DFT results

the gas-phase reaction SiMe3(SiH3) → SiMe3 + SiH3 by CCSD(T)//PBE0-D3(BJ) -> bond strength as the dissociation enthalpy at T = 298 K 325.8 kJ mol⁻¹
gas-phase reaction YCl3(NHMe2) → YCl3 + HNMe2 by r2SCAN-D4//PBE0-D3(BJ) (remark: not checked against measurements) -> bond strength as the dissociation enthalpy at T = 298 K 159.3 kJ mol⁻¹